Simulation summary

| Formula | Space group | Method | Remark | Heat of formation [eV atom⁻¹] |
|---|---|---|---|---|
| AgZnVS4 | I-4 | DFT-r2SCAN | - | -0.7 |
| orthorhombic Ti2Al5Ag | Amm2, No. 38 | LAK | doubtful: it includes the strain energy of another functional's geometry | -0.3 |
| orthorhombic NbInPb | Cmcm, No. 63 | DFT-HSE06 | - | 0.2 |
| InGa2AlSb4 | I-42m | rVV10 | - | -0.1 |